First-principles data

θ-Al2O3 [C2/m], Hf on Al's site next to Si on Al's site, charge -1, spin 1/2, on the Al site with 4 O at a mean 1.77 Å and the Al site with 6 O at a mean 1.93 Å, about Cs symmetry by r²SCAN on HSE06 geometries -> total spin population on the Al atoms 0.35 electrons, total spin population on the Hf atoms 0.30 electrons, total spin population on the O atoms 0.33 electrons, total spin population on the Si atoms 0.01 electrons